First-principles data

Sc6AlN7 (space group R-3, no. 148), O atom occupying a N lattice site (O_N) (next to 6 Sc), substituted fraction x = 1/14 by MACE-MPA-0+D3(BJ) (machine-learned potential) => substitution energy -3.4 eV
FeCo4PtNi6 (space group Immm) by GGA-PBEsol => volume 11 Å³ per atom